DFT results

Formula; Symmetry; Case; Functional; Remark; Result
3C-carborundum; #216; zinc-on-carbon substitution (Zn_C), +1 charge state with 3 unpaired e⁻, excluding scattering by free carriers; HSE06 (partly with r²SCAN force constants) + T-matrix and Boltzmann transport; "the same calculation in r2SCAN missed its lab check on dopants that give free carriers; the defect's scattering is probably a little low; leaves out scattering by the defect's spin or reorientation; may not be converged in the phonon mesh; from a small supercell, whose images affect the defect strongly"; "κ_lat(300 K) at a defect concentration of 1×10¹⁷ cm⁻³ 537 W/(m·K); kL (300 K, defect conc. 1e18 cm⁻³) 511 W/(m·K); phonon contribution to the thermal conductivity at 300 K with 1 × 10¹⁹ defects per cm³ 408 W/(m·K); κL at 300 K with 1 × 10²⁰ defects/cm³ 214 W/(m·K)"
zinc-blende InP; F-43m; Fe on In's site, neutral, 5 unpaired electrons, 1e20 defects/cm³; HSE06 (partly with r²SCAN force constants) + T-matrix and Boltzmann transport; "the same calculation in r2SCAN missed its lab check; leaves out scattering by the defect's spin or reorientation"; "κ_lat at 300 K with the defects modeled as pure mass disorder 46.2 W/(m·K); κL (300 K, defect IFC perturbation only) 55.0 W/(m·K)"
rutile tin(IV) oxide; -; gallium-on-tin substitution (Ga_Sn), q = -1, defect density 1×10²⁰ cm⁻³, without phonon-carrier scattering, orientational average; HSE06 (partly with r²SCAN force constants) + T-matrix and Boltzmann transport; "the same calculation in r2SCAN missed its lab check on dopants that give free carriers; the defect's scattering is probably a little low"; "300 K lattice thermal conductivity with phonon MFPs boundary-limited to 20 nm 11.7 W/(m·K); 300 K lattice thermal conductivity with phonon MFPs boundary-limited to 100 nm 22.2 W/(m·K); 300 K lattice thermal conductivity with phonon MFPs boundary-limited to 1000 nm 34.9 W/(m·K)"
AlN (aluminium nitride); -; boron-on-nitrogen substitution (B_N), q = -2, defect density 1×10²⁰ cm⁻³, without phonon-carrier scattering, orientational average; r²SCAN + T-matrix and Boltzmann transport; "this method missed its lab check on dopants that give free carriers; the defect's scattering is probably a little low; the change in the bonds probably reaches beyond the atoms calculated"; "300 K lattice thermal conductivity with phonon MFPs boundary-limited to 20 nm 30.2 W/(m·K); 300 K lattice thermal conductivity with phonon MFPs boundary-limited to 100 nm 67.8 W/(m·K); 300 K lattice thermal conductivity with phonon MFPs boundary-limited to 1000 nm 121 W/(m·K)"
diamond (carbon); -; scandium at a substitutional site (Sc_C), -1 charge state, excluding phonon scattering by free carriers; HSE06 (partly with r²SCAN force constants) + T-matrix and Boltzmann transport; "the same calculation in r2SCAN missed its lab check on dopants that give free carriers; may not be converged in the phonon mesh; from a small supercell, whose images affect the defect strongly"; "κ_lat(300 K) at a defect concentration of 1×10¹⁷ cm⁻³ 2580 W/(m·K); kL (300 K, defect conc. 1e18 cm⁻³) 2410 W/(m·K); phonon contribution to the thermal conductivity at 300 K with 1 × 10¹⁹ defects per cm³ 1590 W/(m·K); κL at 300 K with 1 × 10²⁰ defects/cm³ 497 W/(m·K)"
bixbyite diindium trioxide; #206; phosphorus-on-oxygen substitution (P_O), 1×10²⁰ cm⁻³ defects in the +5 charge state, P displaced on relaxation into an interstitial–vacancy-like pair, without phonon–carrier scattering; HSE06 (partly with r²SCAN force constants) + T-matrix and Boltzmann transport; "the same calculation in r2SCAN missed its lab check on dopants that give free carriers; the defect's scattering is probably a little low; may not be converged in the phonon mesh; rough, as an atom is too loosely held to be harmonic"; "300 K lattice thermal conductivity with phonon MFPs boundary-limited to 20 nm 2.66 W/(m·K); 300 K lattice thermal conductivity with phonon MFPs boundary-limited to 100 nm 3.33 W/(m·K); 300 K lattice thermal conductivity with phonon MFPs boundary-limited to 1000 nm 4.33 W/(m·K)"
α-Ga2O3; R-3c; H on O's site, charge +1, no free-carrier scattering, 1e20 defects/cm³, averaged over directions; HSE06 (partly with r²SCAN force constants) + T-matrix and Boltzmann transport; the same calculation in r2SCAN missed its lab check on dopants that give free carriers; κ_lat at 300 K with the defects modeled as pure mass disorder 14.7 W/(m·K)
sapphire (aluminum(III) oxide); -; potassium-on-aluminum substitution (K_Al), charge state -2, off-center K, free-carrier scattering neglected, defect concentration 1×10²⁰ cm⁻³; r²SCAN + T-matrix and Boltzmann transport; "this method missed its lab check on dopants that give free carriers; the defect's scattering is probably a little low"; "κ_lat perpendicular to c at 300 K 29.3 W/(m·K); c-axis lattice thermal conductivity κL at 300 K 29.9 W/(m·K)"